DFT results

- cubic Si(100)/tetragonal ZnGeAs2(100) junction, lattice match 2: r2SCAN+rVV10 work of separation 1.55 J/m², shortest distance across 2.39 Å, interface dipole -0.37 eV
- Cmcm InPO4(011) on Fm-3m ZrO2(110): r2SCAN+rVV10 with HSE06 band edges valence offset (film less substrate) -0.48 eV, conduction offset (film less substrate) -0.94 eV
- cubic AlAs(110)/tetragonal CuGaSe2(110) stack: r2SCAN+rVV10 valence offset (film less substrate) -0.44 eV
- CuZn(110)/Si-terminated W5Si3(110): r2SCAN+rVV10 work of separation 2.58 J/m², work of adhesion (at most twice the metal's surface energy) 2.58 J/m², contact angle 53 degrees, spacing 1.66 Å
- cubic K2O(110)/monoclinic LaTaO4(100) junction: r2SCAN+rVV10 work of separation 1.34 J/m², shortest distance across 2.12 Å, interface dipole -1.27 eV
- Fm-3m VN(100) on F-43m GaN(100): r2SCAN+rVV10 with HSE06 band edges (remark: this method failed a lab check: a barrier's change between two metals on one substrate) electron barrier 1.09 eV, hole barrier 1.91 eV
- tetragonal AlInAs2(001) [zincblende (100)]/monoclinic Ga2O3(100) junction: r2SCAN+rVV10 work of separation 0.62 J/m², shortest distance across 2.26 Å, interface dipole 0.14 eV
- orthorhombic CaTiO3(001)/cubic ZnSe(110) stack: r2SCAN+rVV10 with HSE06 band edges valence offset (film less substrate) -2.59 eV, conduction offset (film less substrate) -1.00 eV
- I41md NbP(101) on C2/m SrBi2O4(100): r2SCAN+rVV10 (remark: this method failed a lab check: work of separation) work of separation 1.09 J/m²
- NbTe2 deposited on Si(111): r2SCAN meta-GGA interface energy 0.88 J/m²
- GaN/a-Zr0.7Ti0.3O2 interface: r2SCAN meta-GGA (remark: a learned potential made the glass) insulator density 4.862 g/cm³, insulator's optical permittivity 4.776
- PbHf0.75Ti0.25O3/La0.5Bi0.5ScO3 on PbHf0.75Ti0.25O3(001): a dielectric-dependent hybrid+SOC hole barrier from the first layer into the second 0.081 eV, calculated first layer's gap 3.374 eV, calculated second layer's gap 3.849 eV